First-principles data

Task: estimate the HSE06 hybrid DFT result for CaSiTeO$_{6}$ (P312, no. 149) (temperature: 300).
Answer: lattice contribution to the thermal conductivity at 300 K, maximum over all directions (Boltzmann transport, HSE06) 17.69 W/(m K), average lattice thermal conductivity without isotope scattering at 300 K from the Boltzmann transport equation using HSE06 14.09 W/(m K), 4ph share of the total scattering rate of heat-carrying phonons at 300 K (HSE06 phonon BTE) 3.0 %, cutoff MFP giving half of the total lattice thermal conductivity at 300 K by the BTE with the HSE06 hybrid functional 44.4 nm, aa component of the lattice thermal conductivity tensor at 300 K (phonon Boltzmann equation, DFT-HSE06) 17.69 W/(m K) and lattice thermal conductivity κ$_{b}$ at 300 K from HSE06 BTE calculations 17.69 W/(m K)

Q: What does HSE06 hybrid DFT give for Be$_{2}$AlPN$_{4}$ (Pmn2$_{1}$, no. 31)?
A: The lattice contribution to the thermal conductivity at 300 K, maximum over all directions (Boltzmann transport, HSE06) is 116.50 W/(m K).

Task: estimate the HSE06 hybrid DFT result for KYHf$_{3}$CN$_{4}$ (R3m, no. 160) (temperature: 300).
Answer: lattice contribution to the thermal conductivity at 300 K, maximum over all directions (Boltzmann transport, HSE06) 21.37 W/(m K), average lattice thermal conductivity without isotope scattering at 300 K from the Boltzmann transport equation using HSE06 15.79 W/(m K), 4ph share of the total scattering rate of heat-carrying phonons at 300 K (HSE06 phonon BTE) 8.7 %, cutoff MFP giving half of the total lattice thermal conductivity at 300 K by the BTE with the HSE06 hybrid functional 29.6 nm, aa component of the lattice thermal conductivity tensor at 300 K (phonon Boltzmann equation, DFT-HSE06) 21.37 W/(m K) and lattice thermal conductivity κ$_{b}$ at 300 K from HSE06 BTE calculations 21.37 W/(m K)

Task: estimate the HSE06 hybrid DFT result for the radium lead fluoride RaPbF$_{6}$ (P2$_{1}$/c, no. 14).
Answer: lattice contribution to the thermal conductivity at 300 K, maximum over all directions (Boltzmann transport, HSE06) 0.84 W/(m K)